Computed values

Within r2SCAN, Ba2CaScSb2 [P-4m2, no. 115] (remark: doubtful: the average over energy may be far from the value at the Fermi level itself, and can even change the other way) is found to have a density of electronic states g(E) within roughly 0.4 eV on either side of the Fermi level of 1.119 states/eV per atom.
Si11C [P3m1] was studied in LDA, where its density of electronic states g(E) within roughly 0.4 eV on either side of the Fermi level equals 0.086 states/eV per atom.
Within PBEsol+SOC, AlVCl6 [R-3, no. 148] is found to have a density of electronic states g(E) within roughly 0.4 eV on either side of the Fermi level of 0.456 states/eV per atom, a maximum spin magnetic moment on a single atom of 1.885 Bohr magnetons and a maximum magnitude of the site-projected orbital moment of 0.048 Bohr magnetons.
Ca4InGa5Si2 [Imm2] was studied in r2SCAN, where its density of electronic states g(E) within roughly 0.4 eV on either side of the Fermi level equals 0.339 states/eV per atom.